At the HSE06 on r2SCAN geometries level, a Zn atom (bonded to 4 O; 2.51 Å from the defect) at interstitial H (charge +1; as a hydroxyl; nearest metals Ga at 2.5 Å, Zn at 2.5 Å, Zn at 2.5 Å, Zn at 2.6 Å and Ga at 3.0 Å) in amorphous InGaZnO4 (remark: such values missed their lab check; a learned potential made the glass) shows a nuclear quadrupole coupling constant C_Q of ⁶⁷Zn of 23.2 MHz.